Computed values

compound  symmetry  case  method  remark  E_f [eV]
La3CoAl3Sn2  P31m  neutral Sn-on-Al antisite, 27-atom cell, from the pure elements  LDA  doubtful: it includes the strain energy of another functional's geometry  -0.2